Calculated properties

* gaseous GeH2(PH3), name: dihydrido(phosphine)germanium: G0W0@ωB97X-D3(BJ)//ωB97X-D3(BJ) binding energy of occupied level 1 counted down from the HOMO, degenerate levels counted once 8.3 eV, binding energy of occupied level 2 counted down from the HOMO, degenerate levels counted once 10.8 eV, binding energy of occupied level 3 counted down from the HOMO, degenerate levels counted once 11.3 eV, binding energy of occupied level 4 counted down from the HOMO, degenerate levels counted once 15.0 eV, binding energy of occupied level 5 counted down from the HOMO, degenerate levels counted once 16.8 eV
* β-SiC, Au replacing Si, net spin 2 μB at charge -1 and 1 μB at charge -2: HISS (remark: the spin is unsure; this method missed its lab check) trap level E_t − E_v (−/2−) 2.48 eV, trap depth E_c − E_t (−/2−) 0.27 eV
* Hf(NH2)Cp2 adsorbed on Hf/N-terminated HfN(100): rev-vdW-DF2 Hf–H bond distance in the adsorbate 2.10 angstrom, C–H bond distance in the adsorbate 1.17 angstrom, Hf–N bond distance in the adsorbate 2.25 angstrom
* zinc-blende SiGe (space group F-43m), Sb on Si's site next to interstitial O, an ordered alloy, charge -1, Cs symmetry, local vibrational mode: the 2nd highest of 8: r2SCAN meta-GGA KE(defect O)/KE(mode) 0.57, mode KE fraction on one Si at 1.75 Å from defect O (higher of 2 values) 0.20, fraction of the mode's kinetic energy on a Si atom 1.75 Å from the defect's O atom (smaller fraction of 2 such atoms) 0.20, vibration angle of the defect's O atom from a ⟨100⟩ direction 5 °
* SiClF adsorbed on the Si-terminated HfSi(210) surface (b < c < a): r2SCAN+rVV10//rev-vdW-DF2 (remark: the same calculation in rev-vdW-DF2 missed its lab check) ΔE_form (ref. HF(g), SiH4(g), HCl(g), H2(g)) -2.98 eV
* gaseous TaCl4(hfac), name: tetrachloro(hexafluoroacetylacetonato)tantalum: binary-encounter-Bethe (BEB) theory on Hartree-Fock orbitals with an ωB97M-V threshold (remark: not checked against measurements) maximum total EI cross section 28.7 Å², electron impact energy at maximum σ_ion 94 eV
* atom of hydrogen bound to the silicon-terminated (10-12) face of NbSi2 already covered with 6.5 bromine atoms per square nanometer, 1.53 nm² cell: rev-vdW-DF2 (remark: the surface itself rearranges) net Bader charge of the adsorbate -0.50 e, adsorbate-induced work function change -0.07 eV, maximum harmonic vibrational wavenumber of the adsorbate 1491 cm-1
* CHCHCHCHCH(ads) on Pt(111): rev-vdW-DF2 (remark: this method missed its lab check) formation energy (reference species: CH4(g), H2(g)) 4.28 eV
* m-ZrO2, Ga replacing Zr, charge 0, spin 1/2, about C1 symmetry, nucleus: Ga with 6 O at 1.91 to 2.16 Å, part of the defect, 2.16 Å from the atom with the most spin: PBEsol on HSE06 geometries (remark: a lower, rearranged state exists) nuclear quadrupole coupling constant (NQCC) of gallium-69 20.1 MHz, net unpaired spin inside the atomic Voronoi polyhedron -0.006 electrons
* amorphous 1:1:4 indium-gallium-zinc oxide, Zn atom (bonded to 4 O at 1.88 to 2.00 Å), defect-free, quenched sample 6: HSE06 on r2SCAN geometries (remark: such values missed their lab check; a learned potential made the glass) C_Q(⁶⁷Zn) -18.2 MHz
* β-Si3N4(0001) with 6.0 NH2/nm² and 6.0 NH/nm², band of the antisymmetric Si-N stretch of N bonded to Hf and three Si (mixed with the Si-N stretch of NH bonded to Hf and Si; the lower in wavenumber of 2 such; one mode per cell) at the reacting site after the step N-Hf(NH2)(NMe2)2* + NH3 → N-Hf(NH2)2(NMe2)* + HNMe2 (earlier: Hf(NMe2)4 binds at N-H and loses NMe2 as HNMe2, then NH3 replaces the grafted group's NMe2 with NH2, releasing HNMe2), 1.5 nm² cell: DFT (PBEsol) (remark: another conformer than in r2SCAN+rVV10; the product may have lower forms) average length of the bonds undergoing the stretching vibration 1.744 angstrom
* SrZrO3–BaZrO3 perovskite superlattice with (001) orientation, 1 and 1 cation planes in turn, stress-free, space group P21/m, pseudocubic axes a ≤ b, single domain at 0 K and fixed strain: DFT-LDA (remark: not checked against measurements) mean static relative permittivity 38.7, static ε_r normal to the layers 40.0, a-axis static dielectric constant 37.8, zero-frequency dielectric constant for E ∥ b 38.2, total (ionic + electronic) dielectric constant in the c direction 40.0
* MgO, Hf replacing Mg, charge +1, spin 1/2, about D4h symmetry, nucleus: Hf with 6 O at 2.08 to 2.17 Å, part of the defect and with the most spin: HSE06 hybrid DFT net unpaired spin inside the atomic Voronoi polyhedron 0.643 electrons, l = 0 projected spin population in the atom's PAW sphere 0.003 electrons, l = 1 component of the spin population in the atom's PAW sphere 0.004 electrons, N_d↑ − N_d↓ in the atom's PAW sphere 0.613 electrons
* pristine (001) facet of m-HfO2, surface O atom (bonded to 2 Hf, and to Al of the adsorbate; 0.1 Å above the adsorbate-free surface's top heavy atom; O-Hf 1.98 to 2.39 Å, O-adsorbate Al 1.79 Å) beside reacted AlEt3 (split into C4H10Al (on Hf and O) and C2H5 (on Hf)), coverage 0.95 per nm²: r2SCAN on r2SCAN+rVV10 geometries (remark: the surface is metastable, as it has a lower form; other products may be lower) Bader effective charge of oxygen in the ground state -1.43 e, net Bader charge of the core-ionized oxygen atom, core-hole charge included -0.84 e
* clean GaAs(111)B-2×2, neutral Ge atom on Ga's site, 1.66 nm² cell: rev-vdW-DF2//r2SCAN+rVV10 (remark: r2SCAN+rVV10 missed its lab check; includes a rearrangement of the surface; its electronic state is in doubt) E_seg(6→2), negative = favourable -0.22 eV
* F-43m InSb host with cadmium incorporated at 6.25% of the indium lattice positions (9.0×10²⁰ cm⁻³), periodic array of neutral dopants, at the undoped r2SCAN+rVV10 lattice, no spin-orbit coupling: HSE06 on r2SCAN geometries (remark: this method missed its lab check) calculated band gap change of the undoped host at the same hole concentration in a jellium background -0.018 eV, shift of the absorption edge to higher energy in the dopant-free host with the same number of holes in jellium 0.593 eV, optical effective mass m*_opt of the dopant-free host with as many holes and a uniform neutralizing background 0.394 mₑ, unscreened intraband plasma energy ħω_p of the undoped host cell charged with an equal number of holes in jellium 1.78 eV
* amorphous 2:3:1 indium-gallium-zinc oxide, O atom (of a hydroxyl; neighbours In at 2.14 Å (which has 5 O), In at 2.37 Å (6 O), In at 2.43 Å (5 O); H at 0.986 Å; 0.99 Å from the defect) at interstitial H (charge +1; as a hydroxyl; nearest metals In at 2.5 Å, In at 2.6 Å, In at 2.8 Å, In at 2.9 Å and Ga at 3.1 Å): LAK ΔSCF on r2SCAN geometries (remark: a learned potential made the glass; without the cell's charged background, about 0.2 eV higher per unit of positive charge) O 1s BE shift vs. mean O BE of the defect-free film 1.62 eV
* orthorhombic TiSi2 (space group Cmcm, #63), vacancy-assisted Mo migration, on Ti's site, paired with a vacancy of Ti, axes a < c < b: PBEsol on r2SCAN geometries (remark: the same calculation in r2SCAN missed its lab check) Q at fixed vacancy concentration 5.03 eV
* amorphous In-Ga oxide (In:Ga = 2:1), O atom (bonded to 4 In; to 3 In without the defect; 2.53 Å from the defect) at an O vacancy (charge +2; the missing O was bonded to 2 In and 1 Ga; nearest metals Ga at 1.9 Å, In at 2.5 Å, In at 2.8 Å, In at 3.2 Å and In at 3.6 Å): LAK on r2SCAN geometries (remark: such values missed their lab check; a learned potential made the glass; includes a lasting rearrangement of the glass; the sign means little, as η is near 1) ¹⁷O quadrupolar coupling constant C_Q 2.34 MHz
* gaseous Ti2(hmds)2(C3H9NSi)2(NMe2)2 (C3H9NSi has SMILES C[Si](C)(C)[N-2]), from the crystal with space group C2/c, 2 formula units per primitive cell: rev-vdW-DF2 dipole moment 0.00 D, average length of the Ti–N bonds 1.939 angstrom, mean bridged Ti···Ti interatomic distance 2.829 angstrom
* bare Rh(111), surface Rh atom (bonded to H and 9 Rh; level with the adsorbate-free surface's top heavy atom; one of 3 alike) beside the adsorbed product of the step H2O → OH* + H* (H2O dissociates at a bond to H), coverage 1.01 per nm²: PBEsol ΔSCF on r2SCAN+rVV10 geometries (remark: the product may have lower forms) Rh 3d5/2 binding energy (referenced to the Fermi level, calibrated to one measured line) 306.80 eV, Rh 3d5/2 relative binding energy (substrate line set to zero) -0.41 eV
* gaseous RuHF(CO)4: ωB97X-D3(BJ) dipole moment 3.57 D
* clean germanium (001) surface with a 2×1 reconstruction, reaction SiHCl3(g) → SiCl3* + H* (dissociative adsorption; SiCl3 goes to the Sn atom and H to the Ge atom) at the two atoms of one dimer (bare Ge and bare Sn), 2.56 nm² cell: RPBE//r2SCAN+rVV10 (remark: not checked against measurements) adsorption energy of the reactant before it reacts (negative values mean binding) 0.27 eV, reaction energy ΔE, separated reactants → product -0.42 eV
* uncoated rutile-phase SnO2(110), ordered monolayer of the phosphonic acid C11H25O3P (R-PO(OH)2 → RPO3H* + H*, R = undecyl, H* on a surface anion): BEEF-vdW on rev-vdW-DF2 geometries (remark: this kind of calculation missed its lab check; sensitive to the slab's thickness; at one density or more, not every molecule is bonded to the surface; at one density or more, a proton has passed between the heads, so the equation gives their average form; at one density or more, protons moved, so the layer isn't quite the equation's product) packing density with the lowest energy per molecule among 2.33, 3.11 and 4.66 2.33 molecules/nm²